Calculated properties

DFT-HSE06 gives O-deficient site (V_O) with 2 F added, close to the monoclinic HfO2(001)/a-SiO2 interface (6.2 Å into the amorphous SiO2 from interface 1) (remark: one site in one model; includes a wider rearrangement of the stack; not checked against measurements) a binding energy (positive if bound) relative to 2 free F atoms (Fermi level at the VBM of monoclinic HfO2) of 2.76 eV and a binding energy (positive if bound) relative to 2 free F atoms (Fermi level at mid-gap of monoclinic HfO2) of 8.44 eV. HISS gives complex of one oxygen vacancy and 2 fluorine atoms near the a-HfO2/a-InGaZnO4 interface (5.7 Å into the amorphous HfO2 from interface 1) (remark: one site in one model; a lower structure may be missing; not checked against measurements) a total binding energy with respect to 2 isolated F atoms (positive = stable), Fermi level at the middle of the a-InGaZnO4 band gap of 5.97 eV and an E_b relative to 2 free F atoms (positive if bound), E_F at the CBM of a-InGaZnO4 of 9.52 eV.